DFT results

| Compound | Symmetry | Case | Theory | Heat of formation [eV/atom] | experiment |
|---|---|---|---|---|---|
| RbMg2PS | I4mm | - | DFT (r2SCAN) | -1.2 | - |
| Ca2ScAlO5 | Ima2 | - | DFT (r2SCAN) | -3.4 | - |
| CsSmMnSe3 | Cmcm | - | r²SCAN+rVV10 | -1.7 | - |
| CsBi2Fe2O7 | P312 | - | r²SCAN+U | -1.4 | - |
| MgIn$_2$F$_4$ | #139 | - | DFT (r2SCAN) | -2.6 | - |
| NdIrP | I41md | - | DFT (r2SCAN) | -1.3 | - |
| BeCO3 | Cc | - | PBE0 | -1.9 | BeCO3 (phase not stated): formation enthalpy = -245 kcal/mol (298.15 K) |
| GdReC$_2$ | #194 | - | DFT (r2SCAN) | -0.1 | - |
| MnTcCl$_6$ | #148 | - | r²SCAN+U | -1.2 | - |
| cesium fluoroborate (CsBF$_4$) | #186 | - | hybrid DFT (HSE06) | -3.1 | CsBF4 (Pnma): formation enthalpy = -1887.8 kJ/mol, or -3.261 eV/atom (298 K) |
| tetragonal thallium monoselenide | - | - | r²SCAN+rVV10 | -0.4 | formation enthalpy = -61 kJ/mol, or -0.316 eV/atom (α, 298.15 K, electrochemical cell) |
| Ti$_4$Sb$_3$ | #220 | - | DFT (PBE) | -0.5 | - |
| C$_7$H$_5$N$_3$S$_2$ | #1 | - | r²SCAN+D4 | 0.2 | - |
| Ca$_5$Sn$_3$ | #193 | - | DFT (r2SCAN) | -0.7 | - |
| antifluorite K2O | Fm-3m | - | DFT (r2SCAN) | -1.2 | formation enthalpy = -363 kJ/mol, or -1.25 eV/atom (cubic) |
| KNaPtAs$_2$ | #2 | - | DFT (r2SCAN) | -0.6 | - |
| MnCr$_2$SbTe$_2$ | #164 | - | DFT (r2SCAN) | -0.3 | - |
| Hf$_2$TiO$_6$ | #14 | NM calculation | hybrid DFT (HSE06) | -3.4 | - |
| ZnSn$_2$Cl$_6$ | #146 | - | r²SCAN+rVV10 | -1.3 | - |
| Ra3BaCo4O12 | P-6m2 | - | r²SCAN+U | -1.9 | - |
| K2NaAlAs2 | Ibam | - | DFT (r2SCAN) | -0.7 | - |
| RhV$_2$O$_6$ | #136 | - | DFT (r2SCAN) | -2.1 | - |
| CsRbAu$_2$O$_2$ | #42 | - | DFT (r2SCAN) | -0.9 | - |
| AlHSe | #12 | - | r²SCAN+rVV10 | -0.6 | - |